Computed values

Q: What does the study of a defect (r2SCAN+rVV10, against HSE06's band edges) give for Ge on As's site in AsTeS2 [P1]?
A: The E_form (mid-gap Fermi level, growth conditions favoring the defect) is 0.87 eV.

Q: What does the study of a defect (r2SCAN, against HSE06's band edges, with one trapped carrier's self-interaction removed) give for the N_O defect in tetragonal La2Zr2O5S2 [I4/mmm]?
A: The E_form (mid-gap Fermi level, growth conditions favoring the defect) is 0.98 eV.

Q: What does the study of a defect (r2SCAN, against HSE06's band edges, with one trapped carrier's self-interaction removed) give for the K_Ba defect in monoclinic Ba3PtZrSe3S3 [Cc]?
A: The E_form (mid-gap Fermi level, growth conditions favoring the defect) is 0.02 eV.

Q: What does the study of a defect (r2SCAN+rVV10, against HSE06's band edges, with one trapped carrier's self-interaction removed) give for Pb on Bi's site in Y3Bi5O8I8 [Cmm2]?
A: The E_form (mid-gap Fermi level, growth conditions favoring the defect) is 0.59 eV.

Q: What does the study of a defect (r2SCAN+rVV10, against HSE06's band edges) give for the Na_Sn defect in rhombohedral Sn2TeI2 [R-3m]?
A: The E_form (mid-gap Fermi level, growth conditions favoring the defect) is -0.10 eV.

Task: estimate the the study of a defect (r2SCAN, against HSE06's band edges) result for the Al_Zn defect in orthorhombic zinc beryllium sulfide ZnBeS2 [Pna2_1].
Answer: E_form (mid-gap Fermi level, growth conditions favoring the defect) 0.32 eV

Task: estimate the the study of a defect (r2SCAN+rVV10, against HSE06's band edges) result for the H_i defect in trigonal GeSi8C9 [P3m1].
Answer: E_form (mid-gap Fermi level, growth conditions favoring the defect) 2.95 eV and formation energy of H_i⁺ at the VBM 1.63 eV

Q: What does the study of a defect (r2SCAN, against HSE06's band edges) give for the K_i defect in calcite-type AlBO3?
A: The E_form (mid-gap Fermi level, growth conditions favoring the defect) is 10.76 eV.

Task: estimate the the study of a defect (r2SCAN+rVV10, against HSE06's band edges) result for the H_i defect in monoclinic terbium copper sulfide TbCuS2 [P2_1/c].
Answer: E_form (mid-gap Fermi level, growth conditions favoring the defect) 1.81 eV and formation energy of H_i⁺ at the VBM 0.72 eV

Q: What does the study of a defect (r2SCAN, against HSE06's band edges) give for interstitial H in Be2TeSe [Pna21]?
A: The E_form (mid-gap Fermi level, growth conditions favoring the defect) is 1.66 eV.

Q: What does the study of a defect (r2SCAN, against HSE06's band edges) give for the H_i defect in monoclinic ordered BeSiSb0.5As1.5 [Pc]?
A: The E_form (mid-gap Fermi level, growth conditions favoring the defect) is 1.66 eV.

Task: estimate the the study of a defect (r2SCAN+rVV10, against HSE06's band edges) result for interstitial H in Nb2TeSe3I4 [P1].
Answer: E_form (mid-gap Fermi level, growth conditions favoring the defect) 1.54 eV

Q: What does the study of a defect (r2SCAN+rVV10, against HSE06's band edges, with one trapped carrier's self-interaction removed) give for P on Te's site in Mg3CdTe4 [P-43m]?
A: The E_form (mid-gap Fermi level, growth conditions favoring the defect) is 0.74 eV.

Q: What does the study of a defect (r2SCAN+rVV10, against HSE06's band edges) give for the V_Ag defect in monoclinic Ag2GeS3 [Cc]?
A: The E_form (mid-gap Fermi level, growth conditions favoring the defect) is 0.26 eV.

Task: estimate the the study of a defect (r2SCAN, against HSE06's band edges) result for the As_Se defect in orthorhombic CuAlSeS [I2_12_12_1].
Answer: E_form (mid-gap Fermi level, growth conditions favoring the defect) 0.69 eV

Q: What does the study of a defect (r2SCAN+rVV10, against HSE06's band edges) give for the Si_P defect in cubic IrPS [P2_13]?
A: The E_form (mid-gap Fermi level, growth conditions favoring the defect) is 0.37 eV.

Q: What does the study of a defect (r2SCAN, against HSE06's band edges, with one trapped carrier's self-interaction removed) give for the N_O defect in rhombohedral CaPbAlTaO6 [R3]?
A: The E_form (mid-gap Fermi level, growth conditions favoring the defect) is 2.50 eV.

Task: estimate the the study of a defect (r2SCAN, against HSE06's band edges, with one trapped carrier's self-interaction removed) result for the N_O defect in monoclinic Sm2Zr2O5SeS [C2/m].
Answer: E_form (mid-gap Fermi level, growth conditions favoring the defect) 0.59 eV

Q: What does the study of a defect (r2SCAN+rVV10, against HSE06's band edges, with one trapped carrier's self-interaction removed) give for the As_Se defect in rhombohedral lithium neodymium selenide LiNdSe2 [R-3m]?
A: The E_form (mid-gap Fermi level, growth conditions favoring the defect) is 1.22 eV.

Task: estimate the the study of a defect (r2SCAN+rVV10, against HSE06's band edges, with one trapped carrier's self-interaction removed) result for the P_S defect in monoclinic lithium zinc gallium sulfide LiZnGaS3 [Cm].
Answer: E_form (mid-gap Fermi level, growth conditions favoring the defect) 0.45 eV

Q: What does the study of a defect (r2SCAN+rVV10, against HSE06's band edges) give for N on O's site in GaSbO3 [R-3]?
A: The E_form (mid-gap Fermi level, growth conditions favoring the defect) is 2.75 eV.

Task: estimate the the study of a defect (r2SCAN, against HSE06's band edges) result for the H_i defect in tetragonal CuAlGeSiP4 [I-4].
Answer: E_form (mid-gap Fermi level, growth conditions favoring the defect) 1.67 eV

Q: What does the study of a defect (r2SCAN, against HSE06's band edges) give for the P_S defect in chalcopyrite CuAlS2?
A: The E_form (mid-gap Fermi level, growth conditions favoring the defect) is 0.52 eV.

Task: estimate the the study of a defect (r2SCAN, against HSE06's band edges) result for the Ag_i defect in tetragonal ordered HfGe0.5Si0.5O4 [I-4m2].
Answer: E_form (mid-gap Fermi level, growth conditions favoring the defect) 4.89 eV and mid-gap formation enthalpy ΔHf of the Ag interstitial (Δμ_Ag = 0 relative to the element) 4.89 eV

Q: What does the study of a defect (r2SCAN, against HSE06's band edges) give for the Na_i defect in rhombohedral BiAlO3?
A: The E_form (mid-gap Fermi level, growth conditions favoring the defect) is 3.75 eV and the mid-gap formation enthalpy ΔHf of the Na interstitial (Δμ_Na = 0 relative to the element) is 1.94 eV.

Task: estimate the the study of a defect (r2SCAN+rVV10, against HSE06's band edges) result for the Mg_Sb defect in rhombohedral Sb2TeSe2 [R3m].
Answer: E_form (mid-gap Fermi level, growth conditions favoring the defect) -0.16 eV

Q: What does the study of a defect (r2SCAN+rVV10, against HSE06's band edges) give for the H_i defect in hexagonal WTeSe [P6_3mc]?
A: The E_form (mid-gap Fermi level, growth conditions favoring the defect) is 1.34 eV.

Task: estimate the the study of a defect (r2SCAN, against HSE06's band edges, with one trapped carrier's self-interaction removed) result for the Li_Mg defect in orthorhombic LaYMgTeSe3 [Pnma].
Answer: E_form (mid-gap Fermi level, growth conditions favoring the defect) 0.27 eV

Task: estimate the the study of a defect (r2SCAN, against HSE06's band edges) result for the V_Mg defect in orthorhombic magnesium scandium rhenium nitride MgScReN4 [Imma].
Answer: E_form (mid-gap Fermi level, growth conditions favoring the defect) 2.49 eV

Q: What does the study of a defect (r2SCAN, against HSE06's band edges) give for the H_i defect in tetragonal Al2TeS4 [I4/m]?
A: The E_form (mid-gap Fermi level, growth conditions favoring the defect) is 1.57 eV.

Q: What does the study of a defect (r2SCAN, against HSE06's band edges) give for the Ge_As defect in monoclinic ZrAs2O5 [C2/c]?
A: The E_form (mid-gap Fermi level, growth conditions favoring the defect) is 1.30 eV.

Task: estimate the the study of a defect (r2SCAN+rVV10, against HSE06's band edges, with one trapped carrier's self-interaction removed) result for the Li_Mg defect in monoclinic magnesium aluminum tin nitride MgAl2SnN4 [Pc].
Answer: E_form (mid-gap Fermi level, growth conditions favoring the defect) 1.69 eV